Simulation summary

triclinic C10H14O4Pt in P-1, no. 2 / rev-vdW-DF2 (remark: doubtful) / orientationally averaged effective hole mass (harmonic average) 2.551 m_0
CdSnZn2Te4 in I-4 / PBEsol (remark: doubtful: the gap is so narrow that the bands may be inverted) / orientationally averaged effective hole mass (harmonic average) 0.463 m_0
rhombohedral KLaSSe in R3m, no. 160 / PBEsol+U+SOC / orientationally averaged effective hole mass (harmonic average) 0.713 m_0
C2Br6Zn in P21/c, at 2 GPa / LDA / orientationally averaged effective hole mass (harmonic average) 0.898 m_0